DFT results

With RPBE//rev-vdW-DF2, we obtain for the reaction RuCp2* → Ru(Cp)* + (Cp)* on Ru(0001) precovered with 10.1 O per nm² (A = 1.59 nm²) (remark: DFT didn't follow the whole path) a transition-state level on the energy profile, with the gas-phase reactant as zero of 2.80 eV. Calculations on the N_O defect in melt-quenched amorphous InGaZnO4 (quench rate: 3 K/ps) (EF = E_CBM, chemical potentials from ½N2 and ½O2, O site with bonds of 1.85 Å to Ga, 1.96 Å to Zn, and 2.16 and 2.38 Å to In before substitution) with r²SCAN (remark: a learned potential made the glass; not checked against measurements, and a related check on crystals missed; one site in one model) yield a formation energy in charge state +1 of 5.76 eV and a formation energy in charge state -1 of 3.49 eV. With HSE06, we obtain for magnesium on the boron site in zinc-blende BP in F-43m (using elemental reference phases for the atomic chemical potentials) (remark: not checked against measurements) an energy of defect formation with the Fermi level at the gap centre of 4.25 eV, an energetically most favorable charge state, Fermi level halfway between VBM and CBM of -1 e, a formation energy (charge +1, Fermi level at VBM) of 4.55 eV, a formation energy (charge 0, Fermi level at VBM) of 4.67 eV and a formation energy (charge -1, Fermi level at VBM) of 5.23 eV. Calculations on the reaction N-H* + MoCl5 → N-MoCl4* + HCl at a full inhibitor layer of trichloro(propyl)silane (bound by Si(nPr)Cl3 + H* → SiC3H7Cl2* + HCl; 2.6 per nm²), less one molecule per cell, on amorphous Si3N4 with surface densities of 4.3 NH2 and 4.3 NH per nm² (A = 1.16 nm², P = 10 Pa) with transition-state theory on HSE06-D3(BJ)//r²SCAN+rVV10 (remark: not checked against measurements; from a constrained structure, not a true saddle; its edge-sharing tetrahedra may be unusually reactive; one patch of a glass that a learned potential made; the separated products may be too high; the slab has a lower form; with estimated vibrations) yield a lg(r_net / s⁻¹) per site, competing pathways excluded, T = 250 °C of -4.0, a lg(r_net / s⁻¹) per site, competing pathways excluded, T = 400 °C of -3.5 and a lg(r_net / s⁻¹) per site, competing pathways excluded, T = 550 °C of -3.2. With CCSD(T)//ωB97X-D3(BJ), we obtain for gas-phase CF3CHOH⁺ production via e⁻ + (CF3)2CHOH → CF3CHOH⁺ + CF3 + 2e⁻ (parent molecule: hexafluoroisopropanol) a minimum energy thermochemically required for the reaction at 0 K of 12.07 eV. With ωB97M-V/SMD//B3LYP-D4 with no outer waters, we obtain for the aqueous conversion of [Co(C3H4N2)(H2O)5]²⁺ (octahedral, quartet, ligand bound by 1 ring N, protonated at ring N) to [Co(C3H4N2)(H2O)4]²⁺ (trigonal bipyramidal, quartet, ligand bound by 1 ring N, protonated at ring N) (balanced by liquid water; ligand, in any protonation state: imidazole) (remark: not checked against measurements) a Gibbs energy change under standard-state conditions at 25 °C of 22.6 kJ mol⁻¹. Calculations on an O atom (bonded to 1 Ga and 2 Zn; 2.99 Å from the defect) (the higher in coupling of 2 such) at an O vacancy holding one H (charge -1; as H on metal; the missing O was bonded to 2 Ga and 2 Zn; nearest metals Zn at 1.9 Å, Ga at 2.1 Å, Ga at 2.1 Å, Zn at 2.2 Å and Zn at 3.2 Å) in amorphous Ga-Zn-O with Ga:Zn = 1:1 with HSE06 on r²SCAN geometries (remark: such values missed their lab check; a learned potential made the glass; metals trap two of the electrons, and in HSE06 such forms are almost never as stable as charge +1) yield an oxygen-17 quadrupolar coupling C_Q of 6.39 MHz. Calculations on the reaction O-H* + HfCp(NMe2)3 → O-Hf(C5H5)(NMe2)2* + HNMe2 (HfCp(NMe2)3 = (cyclopentadienyl)tris(dimethylamido)hafnium) at a full inhibitor layer of pyrrole (bound by pyrrole + OH* → C4H4N* + H2O; 3.3 per nm²) on non-crystalline HfO2 with 6.7 surface OH groups per square nanometer (A = 1.19 nm², P = 10 Pa) with transition-state theory on r²SCAN+rVV10 (remark: not checked against measurements; one patch of a glass that a learned potential made; with estimated vibrations) yield a log10 of the forward prefactor in s⁻¹ at 250 °C, with the adsorbed state as the initial state of 8.1 and a log10 of the rate constant from the adsorbed state in s⁻¹ at 250 °C of -8.3.